Simulation summary

Compound, System, Theory, Remark, ⁶⁹Ga quadrupolar coupling constant CQ [MHz], Spin density integrated over the atom's Voronoi cell [electrons]
gallium nitride, "Al–F defect pair (AlGa–FN), charge +1, spin 1/2, about Cs symmetry, nucleus: Ga with 3 N at 1.89 to 1.91 Å, 3.4 Å from the atom with the most spin, mean of 2 alike", PBEsol on HSE06 geometries, this charge is never the stable one, 77.2, 0.059
monoclinic gallium oxide, "S–vacancy defect pair (SO–VGa), charge 0, spin 1/2, on the Ga site with 4 O at a mean 1.84 Å and the O site with 3 Ga at a mean 1.87 Å, about C1 symmetry, nucleus: Ga with 6 O at 1.92 to 2.13 Å, 3.63 Å from the atom with the most spin", r2SCAN on HSE06 geometries, "a lower, rearranged state exists", 18.1, 0.000